crystal & space group & case & functional & remark & E$_{surf}$ [J/m²] & experiment \\
\hline
(100) Al$_2$AgTi surface & I-4m2 & slab thickness = 5.8 Å & HSE12 & doubtful: it includes the strain energy of another functional's geometry & 1.7 & - \\
(101) BiSc$_2$O$_2$ surface & I4/mmm & slab thickness = 10.5 Å & MS-B86bl & doubtful: it includes the strain energy of another functional's geometry & 0.8 & - \\
(10-11) ULi$_6$O$_6$ surface & R-3m & slab thickness = 5.2 Å & rVV10+SOC & doubtful: it includes the strain energy of another functional's geometry & 0.6 & - \\
(110) Ga$_2$AuLa$_3$ surface & P4/mmm & slab thickness = 7.9 Å & DFT-r2SCAN & - & 0.9 & - \\
(11-20) LaKS$_2$ surface & R-3m & slab thickness = 12.7 Å & mBEEF & doubtful: it includes the strain energy of another functional's geometry & 0.7 & - \\
(100) PdHf$_2$Si$_2$ surface & Immm & slab thickness = 7.6 Å & DFT-r2SCAN & - & 2.3 & - \\
(010) Ga$_3$InP$_2$As$_2$ surface & Cm & slab thickness = 8.0 Å & PET-OMAD-S (machine-learned potential) & - & 0.7 & - \\
(110) Al$_5$CoTaTi$_3$ surface & P4mm & slab thickness = 4.0 Å & DFT-PBEsol & doubtful & 2.0 & - \\
(11-20) CdCaPH surface & P6$_3$mc & slab thickness = 6.3 Å & PET-MAD-S 1.6 (machine-learned potential) & - & 0.8 & - \\
(100) ordered In$_{0.6}$Ga$_{0.4}$P surface & Imm2 & slab thickness = 8.0 Å & r2SCAN+D3(BJ)-ATM & - & 0.9 & - \\
TiIrPdCu & F-43m & (110) surface, 6.4 Å film & SevenNet-l3i5 (machine-learned potential) & - & 1.4 & - \\
Ca6ZnAl & I4/mmm & (100) surface, 7.9 Å film & PET-OMat-S (machine-learned potential) & - & 0.5 & - \\
(010) ordered W$_{0.5}$Mo$_{0.5}$ surface & Amm2 & slab thickness = 4.4 Å & DFT-HSE06 & doubtful: it includes the strain energy of another functional's geometry & 3.3 & - \\
(10-10) In$_2$CuNi$_2$ surface & P-3m1 & slab thickness = 10.7 Å & N12 & doubtful: it includes the strain energy of another functional's geometry & 1.5 & - \\
(110) Pt$_2$RuSc$_3$ surface & P4/mmm & slab thickness = 4.6 Å & optPBE-vdW & doubtful: it includes the strain energy of another functional's geometry & 1.6 & - \\
Hf2MoRu & P4/mmm & (110) surface, 11.4 Å film & DFT-HSE06 & doubtful: it includes the strain energy of another functional's geometry & 2.5 & - \\
MnFe2B & I-4 & (110) surface, 11.8 Å film & DFT-PBEsol & doubtful & 3.0 & - \\
GdCr2Si2 & I4/mmm & (100) surface, 7.6 Å film & DFT-PBEsol & doubtful: the cells may be in different spin or electronic states, so their differences needn't come from the stated change & 2.1 & - \\
(010) CdGeN$_2$ surface & Pna2$_1$ & slab thickness = 3.4 Å & DFT-HSE06 & - & 1.4 & - \\
Au4Cu & I4/mmm & (110) surface, 8.1 Å film & r2SCAN+D4 & - & 1.4 & Cu0.2Au0.8 (alloy): mean surface energy 1.14 J/m² (1123 K) \\
(100) Zn$_3$Cd$_2$SSe$_4$ surface & C2 & slab thickness = 13.7 Å & DFT-PBEsol & - & 0.7 & - \\
SrO2 & Immm & (100) surface, 10.5 Å film & DFT-HSE06 & - & 0.8 & - \\
(100) TlSbO$_4$ surface & Cmmm & slab thickness = 6.9 Å & DFT-PBEsol & - & 1.4 & - \\
(110) AlCoRh$_2$ surface & Fm-3m & slab thickness = 4.2 Å & DFT-HSE06 & doubtful: it includes the strain energy of another functional's geometry & 2.1 & - \\
Ti4WCo3 & P4/mmm & (110) surface, 4.3 Å film & DFT-r2SCAN & - & 2.2 & - \\
(110) MoTiC surface & I4$_1$md & slab thickness = 4.5 Å & DFT-PBEsol & - & 3.0 & - \\
(11-20) Ga$_4$ZnAs$_4$S surface & R3m & slab thickness = 6.0 Å & DFT-r2SCAN & - & 0.7 & - \\
corundum-type In2O3 & R-3c & (0001) surface, 7.3 Å film & SevenNet-l3i5 (machine-learned potential) & - & 0.9 & - \\
Mg4Co & C2/c & (001) surface, 3.9 Å film & rMS-RPBEl & doubtful: it includes the strain energy of another functional's geometry & 0.9 & - \\
(110) ordered W$_{0.5}$Mo$_{0.5}$Pt$_2$ surface & P4/mmm & slab thickness = 7.8 Å & rev-vdW-DF2 & doubtful: it includes the strain energy of another functional's geometry & 2.8 & - \\
(11-20) PdBaGe$_2$ surface & R-3m & slab thickness = 4.3 Å & DFT-PBEsol & - & 0.9 & - \\
(010) Al$_2$GaCuRh$_2$Hf$_3$ surface & Amm2 & slab thickness = 12.4 Å & HISS & doubtful: it includes the strain energy of another functional's geometry & 2.4 & - \\